Calculated properties

Task: estimate the r2SCAN meta-GGA result for AlCo2Zr2 in Immm, #71.
Answer: lattice constant a 4.028 Å, lattice constant b 5.231 Å and lattice constant c 7.518 Å

Task: estimate the DFT (PBEsol) result for a substitutional Ta dopant (Ta_Cr) (14-fold site) in A15 Cr (site fraction 1/32).
Answer: density of states within about 0.4 eV of the Fermi level 0.811 states/eV per atom

Task: estimate the HSE06 hybrid DFT result for a Mn-on-Cu substitution (Mn_Cu) in CdCu2GeTe4 in I-42m, #121 (site fraction 1/8) (remark: doubtful: it includes the strain energy of another functional's geometry).
Answer: substitution energy 0.0 eV

Q: What does r2SCAN meta-GGA give for In3Au7 in P-3c1, #165?
A: The lattice constant a is 12.40 Å and the lattice constant c is 8.643 Å.

Q: What does DFT-LDA give for Mg4RhPd2Ag in R-3m?
A: The density of states within about 0.4 eV of the Fermi level is 0.399 states/eV per atom.

Task: estimate the optB88-vdW result for a Pb-on-In substitution (Pb_In) (site 2 of 2) in In3AuPd12 in P4/mmm, #123 (site fraction 1/6) (remark: doubtful: it includes the strain energy of another functional's geometry).
Answer: substitution energy 1.2 eV

Task: estimate the HSE06 hybrid DFT result for the (010) surface of Cs2AuCdO in P21/m (7.3 Å film).
Answer: calculated band gap 0.0 eV

Task: estimate the r2SCAN meta-GGA result for ordered Hf0.5Ti0.5Au in C2/m, #12.
Answer: magnetic moment 0.4 μB per atom

Task: estimate the r2SCAN meta-GGA result for the (1 1 1) facet of Sn2Cu in Fm-3m, #225 (14.8 Å thick film).
Answer: mean distance to the nearest neighbour 2.749 Å, distance between the film's outermost nuclei 12.96 Å and shortest distance between two atoms 2.704 Å

Task: estimate the DFT (PBEsol) result for a (110) slab of Ni4PtFeMn4 (around 9 Å in thickness, indices relative to the ordered structure's axes, outermost Mn exchanged for Co).
Answer: magnetic moment 1.9 μB per atom

Q: What does SevenNet-0 (machine-learned potential) give for AgAuYMg in F-43m, #216?
A: The longitudinal speed of sound in a polycrystal is 3.310 km/s, the transverse speed of sound in a polycrystal is 1.263 km/s and the elastic Debye temperature is 154.0 K.

Task: estimate the r2SCAN meta-GGA result for Pt2NiZr5 in P-4m2, #115.
Answer: density of states within about 0.4 eV of the Fermi level 0.811 states/eV per atom

Task: estimate the HSE06 hybrid DFT result for ordered Ga2SiTe0.5Se0.5 in I-4, #82.
Answer: elastic Debye temperature 321.1 K

Task: estimate the DFT (PBEsol) result for InPt2Sc3 in P4/mmm, #123 (remark: without LO-TO splitting).
Answer: highest zone-center phonon 279 cm⁻¹

Task: estimate the HISS result for a sheet of ZrBrCl.
Answer: ionization energy 5.0 eV

Q: What does r2SCAN meta-GGA give for NbScHfB6 in P-6m2, #187?
A: The density is 7.322 g/cm³, the mean distance to the nearest neighbour is 2.019 Å, the lattice constant a is 5.392 Å, the lattice constant c is 3.434 Å, the mean distance from Sc to its 12 nearest neighbours is 2.486 Å and the mean distance from Hf to its 12 nearest neighbours is 2.490 Å.

Task: estimate the MACE-MPA-0 (machine-learned potential) result for Ni2TiTaSr2As4 in C222, #21.
Answer: highest zone-centre vibration of the computed cell 242.3 cm⁻¹ and energy of mixing from SrTaNiAs2 and SrTiNiAs2 in the I-4m2 structure 1.714 meV/atom

Task: estimate the DFT (PBEsol) result for a neutral Co-on-Ti antisite (Co_Ti) (site 1 of 3) in NiCo6Ti5 in C2/m, #12 (supercell of 24 atoms).
Answer: density of states within about 0.4 eV of the Fermi level 0.902 states/eV per atom, spin polarisation near the Fermi level -13.12 %, net spin moment of the cell 1.522 μB and largest spin moment on one atom 0.915 μB

Task: estimate the HISS+SOC result for an Au-on-Ru substitution (Au_Ru) in Ru2B3 in P6_3/mmc, #194 (site fraction 1/16).
Answer: density of states within about 0.4 eV of the Fermi level 0.150 states/eV per atom

Q: What does DFT (PBEsol) give for a neutral Ba vacancy (14-fold site) in Ba3InSe4Cl in I4/mcm (36-atom cell) (remark: doubtful: the moment doesn't fit the electron count, so bands are partly filled on this k-mesh)?
A: The net spin moment of the cell is 0.643 μB and the largest spin moment on one atom is 0.047 μB.

Q: What does r²SCAN+SOC give for Ru4YLa in F-43m, #216?
A: The density of states within about 0.4 eV of the Fermi level is 1.246 states/eV per atom.

Task: estimate the PET-OMAD-S (machine-learned potential) result for Na2CdBrCl3 in Amm2.
Answer: transverse speed of sound in a polycrystal 1.705 km/s and elastic Debye temperature 191.6 K

Task: estimate the SG4 result for Sc8Se3S3 in C2/m.
Answer: density of states within about 0.4 eV of the Fermi level 0.567 states/eV per atom

Q: What does r2SCAN meta-GGA give for the (1 1 0) facet of Cu2YLa in Fm-3m, #225 (12.4 Å thick film)?
A: The density of states within about 0.2 eV of the Fermi level is 0.818 states/eV per atom.